Computed values

## CuGe3As4 (space group Pmn21, No. 31)
PET-OMat-S (machine-learned potential) results
formation energy per atom: 0.01 eV/atom

## La2Pd2Sn (space group P4/mbm, No. 127)
r2SCAN+SOC results
remark: doubtful: it includes the strain energy of another functional's geometry
formation energy per atom: -0.96 eV/atom